Computed values

Crystal; System; Functional; Remark; Change in ionisation energy from the bare film (from the bulk band edge, mean of both faces) [eV]
isolated slab with 8 metal-atom layers built from bulk P42/nmc ZrO2 in the (112) orientation; orientation given for a 3.6 × 3.6 × 5.2 Å bulk cell, each surface carrying 1 adsorbed HF per 37 Å²; one-shot HSE06 on r2SCAN+rVV10 orbitals and geometries; "not checked against measurements; it may have no barrier to the lower form; sensitive to the arrangement of H; only metastable"; 2.39
unsupported 5-cation-layer (111) slab cleaved from ferroelectric o-Hf0.5Zr0.5O2 (Pca21); polar axis c, Hf and Zr in alternate planes, in-plane lattice relaxed, with areas as cut, with 1 × (OH⁻ added on the positive face and H⁺ added on the negative face) per 45 Å² cell; one-shot HSE06 on r2SCAN+rVV10 orbitals and geometries; "not checked against measurements; sensitive to the arrangement of H"; -0.76